{"compound": "Rb2ZnI4", "space_group": "P21/m", "system": "electrons", "method": "HSE06 + SOC", "thermopower at 900 K for a doping level of 1e+18 cm⁻³ [μV K⁻¹]": -559, "thermopower at 900 K for a doping level of 1e+19 cm⁻³ [μV K⁻¹]": -364, "thermopower at 900 K for a doping level of 1e+20 cm⁻³ [μV K⁻¹]": -188, "thermopower at 900 K for a doping level of 1e+21 cm⁻³ [μV K⁻¹]": -49}
{"compound": "orthorhombic magnesium diselenite", "space_group": "Pbcn", "system": "n-type carriers", "method": "HSE06 + SOC", "thermopower at 900 K for a doping level of 1e+18 cm⁻³ [μV K⁻¹]": -663, "thermopower at 900 K for a doping level of 1e+19 cm⁻³ [μV K⁻¹]": -465, "thermopower at 900 K for a doping level of 1e+20 cm⁻³ [μV K⁻¹]": -270, "thermopower at 900 K for a doping level of 1e+21 cm⁻³ [μV K⁻¹]": -102}
{"compound": "rhombohedral rubidium beryllium fluoroborate", "space_group": "R3̄c", "system": "n-type carriers", "method": "r2SCAN + SOC", "thermopower at 900 K for a doping level of 1e+18 cm⁻³ [μV K⁻¹]": -564, "thermopower at 900 K for a doping level of 1e+19 cm⁻³ [μV K⁻¹]": -366, "thermopower at 900 K for a doping level of 1e+20 cm⁻³ [μV K⁻¹]": -181}
{"compound": "cubic Be₃Te₄Zn", "space_group": "P4̄3m", "system": "valence-band holes", "method": "HSE06 + SOC", "thermopower at 900 K for a doping level of 1e+18 cm⁻³ [μV K⁻¹]": 600, "thermopower at 900 K for a doping level of 1e+19 cm⁻³ [μV K⁻¹]": 403, "thermopower at 900 K for a doping level of 1e+20 cm⁻³ [μV K⁻¹]": 215, "thermopower at 900 K for a doping level of 1e+21 cm⁻³ [μV K⁻¹]": 81}
{"compound": "monoclinic C₁₆H₁₆CdO₁₀S", "space_group": "C2", "system": "n-type carriers", "method": "HSE06 + SOC", "remark": "The electrons are so heavy that they may hop rather than move in bands, which the calculation assumes", "thermopower at 900 K for a doping level of 1e+18 cm⁻³ [μV K⁻¹]": -744, "thermopower at 900 K for a doping level of 1e+19 cm⁻³ [μV K⁻¹]": -545, "thermopower at 900 K for a doping level of 1e+20 cm⁻³ [μV K⁻¹]": -346, "thermopower at 900 K for a doping level of 1e+21 cm⁻³ [μV K⁻¹]": -134}
{"compound": "MgCdSi2As4", "space_group": "I-4", "system": "electrons", "method": "r2SCAN + SOC", "thermopower at 900 K for a doping level of 1e+18 cm⁻³ [μV K⁻¹]": -609, "thermopower at 900 K for a doping level of 1e+19 cm⁻³ [μV K⁻¹]": -415, "thermopower at 900 K for a doping level of 1e+20 cm⁻³ [μV K⁻¹]": -244, "thermopower at 900 K for a doping level of 1e+21 cm⁻³ [μV K⁻¹]": -115}
{"compound": "thortveitite-type scandium disilicate", "system": "n-type carriers", "method": "r2SCAN + SOC", "thermopower at 900 K for a doping level of 1e+18 cm⁻³ [μV K⁻¹]": -732, "thermopower at 900 K for a doping level of 1e+19 cm⁻³ [μV K⁻¹]": -534, "thermopower at 900 K for a doping level of 1e+20 cm⁻³ [μV K⁻¹]": -338, "thermopower at 900 K for a doping level of 1e+21 cm⁻³ [μV K⁻¹]": -153}
{"compound": "Zn4OS3", "space_group": "P-43m", "system": "electrons", "method": "HSE06 + SOC", "thermopower at 900 K for a doping level of 1e+18 cm⁻³ [μV K⁻¹]": -447, "thermopower at 900 K for a doping level of 1e+19 cm⁻³ [μV K⁻¹]": -254, "thermopower at 900 K for a doping level of 1e+20 cm⁻³ [μV K⁻¹]": -99}
{"compound": "triclinic CaGeO₅Zr", "space_group": "P1̄", "system": "n-type carriers", "method": "r2SCAN + SOC", "thermopower at 900 K for a doping level of 1e+18 cm⁻³ [μV K⁻¹]": -570, "thermopower at 900 K for a doping level of 1e+19 cm⁻³ [μV K⁻¹]": -373, "thermopower at 900 K for a doping level of 1e+20 cm⁻³ [μV K⁻¹]": -187, "thermopower at 900 K for a doping level of 1e+21 cm⁻³ [μV K⁻¹]": -61}
{"compound": "Ga2TaSbO8", "space_group": "Cmmm", "system": "electrons", "method": "HSE06 + SOC", "thermopower at 900 K for a doping level of 1e+18 cm⁻³ [μV K⁻¹]": -667, "thermopower at 900 K for a doping level of 1e+19 cm⁻³ [μV K⁻¹]": -469, "thermopower at 900 K for a doping level of 1e+20 cm⁻³ [μV K⁻¹]": -277, "thermopower at 900 K for a doping level of 1e+21 cm⁻³ [μV K⁻¹]": -111}
{"compound": "monoclinic As₂O₈SrZr", "space_group": "C2/m", "system": "n-type carriers", "method": "r2SCAN + SOC", "thermopower at 900 K for a doping level of 1e+18 cm⁻³ [μV K⁻¹]": -669, "thermopower at 900 K for a doping level of 1e+19 cm⁻³ [μV K⁻¹]": -471, "thermopower at 900 K for a doping level of 1e+20 cm⁻³ [μV K⁻¹]": -274, "thermopower at 900 K for a doping level of 1e+21 cm⁻³ [μV K⁻¹]": -91}
{"compound": "CaSnTeO6", "space_group": "P-31c", "system": "holes", "method": "HSE06 + SOC", "remark": "The holes are so heavy that they may hop rather than move in bands, which the calculation assumes", "thermopower at 900 K for a doping level of 1e+18 cm⁻³ [μV K⁻¹]": 877, "thermopower at 900 K for a doping level of 1e+19 cm⁻³ [μV K⁻¹]": 679, "thermopower at 900 K for a doping level of 1e+20 cm⁻³ [μV K⁻¹]": 481, "thermopower at 900 K for a doping level of 1e+21 cm⁻³ [μV K⁻¹]": 284}
{"compound": "orthorhombic ClErS", "space_group": "Pmmn", "system": "valence-band holes", "method": "r2SCAN + SOC", "thermopower at 900 K for a doping level of 1e+18 cm⁻³ [μV K⁻¹]": 688, "thermopower at 900 K for a doping level of 1e+19 cm⁻³ [μV K⁻¹]": 490, "thermopower at 900 K for a doping level of 1e+20 cm⁻³ [μV K⁻¹]": 296, "thermopower at 900 K for a doping level of 1e+21 cm⁻³ [μV K⁻¹]": 130}
{"compound": "hexagonal tungsten diselenide", "space_group": "P6̄m2", "system": "n-type carriers", "method": "HSE06 + SOC", "thermopower at 900 K for a doping level of 1e+18 cm⁻³ [μV K⁻¹]": -711, "thermopower at 900 K for a doping level of 1e+19 cm⁻³ [μV K⁻¹]": -514, "thermopower at 900 K for a doping level of 1e+20 cm⁻³ [μV K⁻¹]": -322, "thermopower at 900 K for a doping level of 1e+21 cm⁻³ [μV K⁻¹]": -161}
{"compound": "orthorhombic lanthanum zirconate", "space_group": "Cmc2₁", "system": "valence-band holes", "method": "HSE06 + SOC", "remark": "The holes are so heavy that they may hop rather than move in bands, which the calculation assumes", "thermopower at 900 K for a doping level of 1e+18 cm⁻³ [μV K⁻¹]": 866, "thermopower at 900 K for a doping level of 1e+19 cm⁻³ [μV K⁻¹]": 668, "thermopower at 900 K for a doping level of 1e+20 cm⁻³ [μV K⁻¹]": 470, "thermopower at 900 K for a doping level of 1e+21 cm⁻³ [μV K⁻¹]": 273}
{"compound": "rhombohedral BiLaO₃", "space_group": "R3c", "system": "n-type carriers", "method": "r2SCAN + SOC", "thermopower at 900 K for a doping level of 1e+18 cm⁻³ [μV K⁻¹]": -772, "thermopower at 900 K for a doping level of 1e+19 cm⁻³ [μV K⁻¹]": -573, "thermopower at 900 K for a doping level of 1e+20 cm⁻³ [μV K⁻¹]": -375, "thermopower at 900 K for a doping level of 1e+21 cm⁻³ [μV K⁻¹]": -176}